Calculated properties

Within BEEF-vdW, the B<sub>Si</sub> defect in zinc silicate-V in Imma (1 out of 4) (remark: doubtful: the moment doesn't fit the electron count, so bands are partly filled on this k-mesh) is found to have a total magnetization of the cell of 0.533 Bohr magnetons and a largest single-site spin moment (m<sub>max</sub>) of 0.142 Bohr magnetons.